Q: What does DFT (r2SCAN) give for Ta₄VW (C2/m)?
A: The shortest Ta nearest-neighbour distance is 2.757 angstrom and the d_max from Ta to its first coordination shell is 3.343 angstrom.